{"compound": "RuGe", "space_group": "C2/m", "system": "on the lattice of CoGe", "method": "rVV10", "density of states within about 0.2 eV of the Fermi level [states/eV per atom]": 0.790}
{"compound": "PdAu2F5", "space_group": "C2/m", "system": "-1% uniaxial strain along [100]", "method": "LDA", "remark": "doubtful", "density of states within about 0.2 eV of the Fermi level [states/eV per atom]": 0.312}
{"compound": "tetragonal Sc₅MnPd₄", "space_group": "P4/mmm", "method": "MS0", "density of states within about 0.2 eV of the Fermi level [states/eV per atom]": 0.702, "spin polarisation near the Fermi level [%]": -15.76, "largest spin moment on one atom [μB]": 3.783}
{"compound": "tetragonal ruthenium(IV) oxide (RuO₂)", "space_group": "P4₂/mnm", "system": "-3% isotropic strain within the (001) plane", "method": "rev-vdW-DF2", "density of states within about 0.2 eV of the Fermi level [states/eV per atom]": 0.531}
{"compound": "orthorhombic Mn₂CoPt₂Pd₃", "space_group": "Amm2", "system": "pressurized to 20 GPa", "method": "MS-B86bl", "density of states within about 0.2 eV of the Fermi level [states/eV per atom]": 0.630, "spin polarisation near the Fermi level [%]": 15.02, "largest spin moment on one atom [μB]": 3.725}
{"compound": "tetragonal HfCrN", "space_group": "P4/nmm", "system": "uniaxial [001] strain of -1%", "method": "rMS-RPBEl", "density of states within about 0.2 eV of the Fermi level [states/eV per atom]": 0.526, "energy relative to the unstrained cell [meV/atom]": 1.550, "uniaxial stress, positive in tension [GPa]": -3.650}
{"compound": "orthorhombic bismuth (Bi)", "space_group": "Pnma", "system": "pressurized to 4 GPa", "method": "optPBE-vdW", "remark": "doubtful", "density of states within about 0.2 eV of the Fermi level [states/eV per atom]": 0.426}
{"compound": "tetragonal Nb₅Ni₂", "space_group": "I4/mmm", "method": "r2SCAN+rVV10", "density of states within about 0.2 eV of the Fermi level [states/eV per atom]": 0.975}
{"compound": "CdSe", "space_group": "Fm-3m", "system": "-1.5% uniaxial strain along [001]", "method": "WC", "density of states within about 0.2 eV of the Fermi level [states/eV per atom]": 0.316, "mean Fermi velocity [10⁵ m/s]": 4.099}
{"compound": "monoclinic RuRhFe₂P₄", "space_group": "Pm", "method": "optB86b-vdW", "density of states within about 0.2 eV of the Fermi level [states/eV per atom]": 0.461, "spin polarisation near the Fermi level [%]": 6.10, "largest spin moment on one atom [μB]": 0.176}
{"compound": "Sc2Pd6B", "space_group": "Fm-3m", "method": "r²SCAN", "density of states within about 0.2 eV of the Fermi level [states/eV per atom]": 0.683}
{"compound": "rhombohedral ordered Hf₁.₅Zr₁.₅N", "space_group": "R32", "method": "r²SCAN", "density of states within about 0.2 eV of the Fermi level [states/eV per atom]": 0.703}
{"compound": "tetragonal RuCoIr₆", "space_group": "P4/mmm", "system": "pressurized to 2.5 GPa", "method": "vdW-DF3-opt2", "density of states within about 0.2 eV of the Fermi level [states/eV per atom]": 1.124}
{"compound": "orthorhombic Sr₂SnP₂", "space_group": "Immm", "method": "r²SCAN", "density of states within about 0.2 eV of the Fermi level [states/eV per atom]": 0.279}
{"compound": "Mo2WPd3AlGe2", "space_group": "Pm", "system": "on the lattice of Mo2WCo3AlGe2", "method": "r2SCAN+rVV10", "density of states within about 0.2 eV of the Fermi level [states/eV per atom]": 0.593}
{"compound": "Mn3Co3Ni2", "space_group": "Immm", "system": "+3% biaxial strain in the (100) plane", "method": "LDA", "density of states within about 0.2 eV of the Fermi level [states/eV per atom]": 1.339, "spin polarisation near the Fermi level [%]": 19.18, "largest spin moment on one atom [μB]": 2.560}
{"compound": "La2AgAuSn4", "space_group": "Amm2", "method": "SG4", "density of states within about 0.2 eV of the Fermi level [states/eV per atom]": 0.430}
{"compound": "ZrAl3-type Pd3In", "space_group": "I4/mmm", "system": "-0.5% biaxial strain in the (001) plane", "method": "LDA", "remark": "doubtful: the average over energy may be far from the value at the Fermi level itself, and can even change the other way", "density of states within about 0.2 eV of the Fermi level [states/eV per atom]": 0.447}
{"compound": "tetragonal Hf₂Ti₃CN₄", "space_group": "I4mm", "system": "-1% isotropic strain within the (110) plane", "method": "PBEsol", "density of states within about 0.2 eV of the Fermi level [states/eV per atom]": 0.348, "energy relative to the unstrained cell [meV/atom]": 4.629, "mean in-plane stress, positive in tension [GPa]": -6.916}
{"compound": "orthorhombic HfFeNiSi₂", "space_group": "Cccm", "method": "SCAN", "density of states within about 0.2 eV of the Fermi level [states/eV per atom]": 0.462}
{"compound": "tetragonal Ta₂Cr", "space_group": "I4/mmm", "system": "uniaxial strain ∥ [110]: +1%, transverse dimensions constant", "method": "HSE06", "density of states within about 0.2 eV of the Fermi level [states/eV per atom]": 0.847, "mean Fermi velocity [10⁵ m/s]": 4.190, "energy relative to the unstrained cell [meV/atom]": 1.420, "uniaxial stress, positive in tension [GPa]": 2.787}
{"compound": "ZrSnS2Te2", "space_group": "P-3m1", "method": "vdW-DF2", "density of states within about 0.2 eV of the Fermi level [states/eV per atom]": 0.228}
{"compound": "half-Heusler MgCuSb", "system": "+1.5% isotropic strain within the (001) plane", "method": "LAK", "density of states within about 0.2 eV of the Fermi level [states/eV per atom]": 0.127, "energy relative to the unstrained cell [meV/atom]": 2.449, "mean in-plane stress, positive in tension [GPa]": 1.476}
{"compound": "ZnAl2C", "space_group": "R-3m", "method": "HSE06", "density of states within about 0.2 eV of the Fermi level [states/eV per atom]": 0.158, "mean Fermi velocity [10⁵ m/s]": 6.792}
{"compound": "tetragonal Mn₄Co₃Pt", "space_group": "P4/mmm", "method": "r²SCAN", "density of states within about 0.2 eV of the Fermi level [states/eV per atom]": 0.661, "spin polarisation near the Fermi level [%]": 82.47, "shear modulus (Hill average) [GPa]": 103.1, "Young's modulus (Hill average) [GPa]": 262.9, "elastic constant C11 [GPa]": 302.9, "elastic constant C12 [GPa]": 138.8}
{"compound": "monoclinic cobalt disilicide (CoSi₂)", "space_group": "C2/m", "measured": "CoSi2 (Fm-3m): Young's modulus 160 GPa", "method": "PBEsol", "density of states within about 0.2 eV of the Fermi level [states/eV per atom]": 0.404, "shear modulus (Hill average) [GPa]": 76.11, "Young's modulus (Hill average) [GPa]": 199.6, "Poisson's ratio (Hill average)": 0.311, "longitudinal speed of sound in a polycrystal [km/s]": 7.327, "transverse speed of sound in a polycrystal [km/s]": 3.837}
{"compound": "tetragonal NpS₂", "space_group": "P4/nmm", "method": "WC", "density of states within about 0.2 eV of the Fermi level [states/eV per atom]": 1.850, "spin polarisation near the Fermi level [%]": 83.93, "largest spin moment on one atom [μB]": 3.376}
{"compound": "Sr2IrCu", "space_group": "R3m", "method": "vdW-DF3-opt1", "density of states within about 0.2 eV of the Fermi level [states/eV per atom]": 0.596, "mean Fermi velocity [10⁵ m/s]": 2.454}
{"compound": "Cr2Co3", "space_group": "I4/mmm", "system": "at 20 GPa", "method": "MS-PBEl", "density of states within about 0.2 eV of the Fermi level [states/eV per atom]": 1.010, "largest spin moment on one atom [μB]": 1.110}
{"compound": "RhCo6Pt", "space_group": "P4/mmm", "method": "r²SCAN", "density of states within about 0.2 eV of the Fermi level [states/eV per atom]": 0.697, "spin polarisation near the Fermi level [%]": -59.79, "largest spin moment on one atom [μB]": 2.050}
{"compound": "trigonal InMnVCl₆", "space_group": "P312", "method": "PBEsol", "density of states within about 0.2 eV of the Fermi level [states/eV per atom]": 0.657, "spin polarisation near the Fermi level [%]": 100, "largest spin moment on one atom [μB]": 4.223}
{"compound": "rhombohedral SrRhBr₆", "space_group": "R-3m", "method": "PBEsol", "density of states within about 0.2 eV of the Fermi level [states/eV per atom]": 0.977, "spin polarisation near the Fermi level [%]": -62.13, "elastic constant C11 [GPa]": 7.67, "elastic constant C12 [GPa]": 5.39, "elastic constant C13 [GPa]": 13.15, "elastic constant C33 [GPa]": 50.45}